DFT results

Task: estimate the r2SCAN molecular dynamics result for one impact of a neutral 50 eV Ar atom on bare Cu(111) slab (incident angle 75° (0° = normal), undeflected path 1.68 Å from one Cu and 0.98 Å from a second, both in the top layer, sample at 0 K, depths referenced to the topmost host atom, negative outward) (remark: one trajectory, not a mean).
Answer: distance from the projectile to its nearest atom (at 25.9 fs) 3.14 Å, distance from the projectile to its nearest atom (at 30.1 fs) 3.07 Å, distance from the projectile to its nearest atom (at 59.7 fs) 1.89 Å, distance from the projectile to its nearest atom (at 74.4 fs) 1.72 Å, distance from the projectile to its nearest atom (at 85.8 fs) 2.15 Å and distance from the projectile to its nearest atom (at 115.9 fs) 3.17 Å

Q: What does r2SCAN molecular dynamics give for one impact of a neutral 25 eV Cl atom on clean Si(100)-p(2×2) asymmetric-dimer surface after addition of 13.5 F/nm² (θ = 0°, aim point 0.1 Å from the topmost Si atom, impact parameters 1.30 Å to F at 0.8 Å above the top and 1.50 Å to F at 0.6 Å above the top, T = 0 K, depth positive below the host's topmost atom and negative above) (remark: one trajectory, not a mean)?
A: The distance from the projectile to its nearest atom (at 58 fs) is 2.39 Å, the distance from the projectile to its nearest atom (at 99.3 fs) is 2.11 Å, the distance from the projectile to its nearest atom (at 140.2 fs) is 2.28 Å, the distance from the projectile to its nearest atom (at 182 fs) is 2.19 Å, the distance from the projectile to its nearest atom (at 263.6 fs) is 2.15 Å and the distance from the projectile to its nearest atom (at 303.8 fs) is 2.06 Å.

Task: estimate the r2SCAN molecular dynamics result for one impact of a neutral 25 eV H atom on reconstructed adsorbate-free β-Si3N4(0001) (normal incidence, aimed 0.1 Å from the highest Si atom, along a line passing 0.10 Å from Si 0.6 Å below the top and 1.66 Å from N at the top, slab at 0 K, depths measured down from the host's highest atom, negative above it) (remark: the pseudopotentials make the closest collision's repulsion too low; one trajectory, not a mean).
Answer: distance from the projectile to its nearest atom (at 5.7 fs) 1.52 Å, distance from the projectile to its nearest atom (at 6.6 fs) 2.15 Å, distance from the projectile to its nearest atom (at 7.6 fs) 2.57 Å and distance from the projectile to its nearest atom (at 8.6 fs) 3.06 Å

Q: What does r2SCAN molecular dynamics give for one impact of a neutral 25 eV Cl atom on MoS2 monolayer (incident at 90° to the surface plane, undeflected path 1.44 Å from one S and 1.89 Å from a second, both in the topmost layer, target temperature 0 K, depth increasing inward from the highest host atom) (remark: one trajectory, not a mean)?
A: The distance from the projectile to its nearest atom (at 0.8 fs) is 3.70 Å, the distance from the projectile to its nearest atom (at 6.1 fs) is 3.13 Å, the distance from the projectile to its nearest atom (at 11.5 fs) is 2.58 Å, the distance from the projectile to its nearest atom (at 16.9 fs) is 2.08 Å, the distance from the projectile to its nearest atom (at 22.6 fs) is 1.68 Å and the distance from the projectile to its nearest atom (at 25.5 fs) is 1.60 Å.